1. Heusler Co2VAl: the study of a magnetic slab (r²SCAN) surface moment enhancement Δm of the element with the largest magnetic moment -0.04 μB
2. Mn2ZnGa in P4/mmm, #123: the study of a magnetic slab (r²SCAN) surface moment enhancement Δm of the element with the largest magnetic moment 0.30 μB
3. TiFeCoSi in F-43m, #216: the study of a magnetic slab (r²SCAN) surface moment enhancement Δm of the element with the largest magnetic moment 0.67 μB
4. Mn2FeRh in F-43m, #216: the study of a magnetic slab (r²SCAN) surface moment enhancement Δm of the element with the largest magnetic moment 0.34 μB
5. MnFeCoGe in F-43m, #216: the study of a magnetic slab (r²SCAN) surface moment enhancement Δm of the element with the largest magnetic moment 0.52 μB